| formula | space group | theory | result |
|---|---|---|---|
| GdYZr2Sb2 (gadolinium yttrium zirconium antimonide) | No. 107 | r2SCAN+rVV10 | EFG tensor eigenvalue V_zz for Gd -7.47 ×10²¹ V/m²; η_Q(Gd) 0.00; magnitude of the Gd quadrupole coupling constant 229 MHz; maximum gadolinium nuclear quadrupole resonance (NQR) frequency 115 MHz; EFG tensor eigenvalue V_zz for Y -3.94 ×10²¹ V/m²; η_Q(Y) 0.00 |
| PbCdGe2Cl8 | No. 2 | r2SCAN+rVV10 shifted to the HSE06 gap | direct absorption edge (α = 1 μm⁻¹) 3.95 eV; computed blueshift of the absorption onset from the bandgap 0.09 eV; direct absorption edge (α = 10 μm⁻¹) 4.25 eV; direct optical absorption coefficient α at λ = 589 nm 0.00 per μm; ideal solar cell efficiency η (thickness L = 0.5 μm, direct absorption) 0.0 % |